Computed values

crystal  system  theory  remark  result
amorphous SiOCN containing 11 atomic percent hydrogen (modeled as Si40O40N18C10H14)  reaction Si-N + HBr → Si-Br + H-N of one molecule with one Si-N bond, at one 1.74 Å bond picked as typical, with the attacked Si bonded to 3 O and 1 N, and the leaving N to 1 H and 2 Si at angles of 107° and 139° to the bond, before the molecule comes  r²SCAN+rVV10  the glass is a bond-switching model  Bader charge of the attacked Si 3.22 e; Bader charge of the leaving N -1.96 e
Si-rich a-SiN:H with 13 at.% H (Si52N56H16 model)  reaction Si-Si + H2 → Si-H + H-Si of one molecule with one Si-Si bond, at one 2.37 Å bond picked as typical, with the attacked Si bonded to 1 H, 2 N and 1 Si, and the leaving Si to 2 N and 2 Si at angles of 105°, 115° and 124° to the bond, in the product  r²SCAN+rVV10  the glass is a bond-switching model  Bader charge of the attacked Si 2.89 e; Bader charge of the leaving Si 2.26 e; Bader charge of the molecule's attacking H -0.68 e; Bader charge of the transferred H -0.67 e
a-Si2N2O  reaction Si-N + CH3OH → Si-OCH3 + H-N of one molecule with one Si-N bond, at one 1.72 Å bond picked as typical, with the attacked Si bonded to 4 N, and the leaving N to 3 Si at angles of 118° and 128° to the bond, at the transition state  r²SCAN+rVV10  a learned potential made the glass; other bonds change too; the attacked bond doesn't fully break  Bader charge of the attacked Si 3.10 e; Bader charge of the leaving N -2.22 e; Bader charge of the molecule's O -1.38 e; Bader charge of the transferred H 0.58 e
BSG dielectric containing four boron atoms per 15 silicon atoms (represented by Si30B8O72)  reaction Si-O + H2 → Si-H + H-O of one molecule with one Si-O bond, at one 1.63 Å bond picked as typical, with the attacked Si bonded to 4 O, and the leaving O to 2 Si at an angle of 124° to the bond, in the product  r²SCAN+rVV10  the glass is a bond-switching model  Bader charge of the attacked Si 3.12 e; Bader charge of the leaving O -1.46 e; Bader charge of the molecule's attacking H -0.66 e; Bader charge of the transferred H 0.65 e
amorphous SiC:H with a hydrogen content of 42 at.% (simulation cell Si40C44H60)  reaction Si-C + CH3OH → Si-OCH3 + H-C of one molecule with one Si-C bond, at one 1.88 Å bond picked for a low transition state, with the attacked Si bonded to 4 C, and the leaving C to 4 Si at angles of 85°, 119° and 137° to the bond, at the transition state  r²SCAN+rVV10  the glass is a bond-switching model; other bonds change too; the attacked bond doesn't fully break  Bader charge of the attacked Si 2.74 e; Bader charge of the leaving C -2.57 e; Bader charge of the molecule's O -1.27 e; Bader charge of the transferred H 0.39 e